Simulation summary

Formula & Symmetry & Method & Formation enthalpy [eV/atom] \\
\hline
Sr$_2$Zn$_2$BiAsF$_2$ & Imma & SevenNet-0 (machine-learned potential) & -1.74 \\